DFT results

r2SCAN+rVV10//rev-vdW-DF2 predicts that an adlayer of CN on Mo(110) (1.12 nm² cell) (remark: the surface itself rearranges; a forced packing, past saturation) has an average formation energy per adsorbate at a coverage of 8.0 nm⁻², relative to gas-phase CH4, NH3 and H2 of 1.32 eV.
rev-vdW-DF2 predicts that the SiCl(ads) layer on MoSi2(110) (tetragonal phase, Mo/Si-term.) (supercell area of 1.25 nm²) (remark: not checked against measurements; at best metastable in rev-vdW-DF2) has an average formation energy per adsorbate at a coverage of 8.8 nm⁻², relative to gas-phase SiH4, HCl and H2 of -1.34 eV.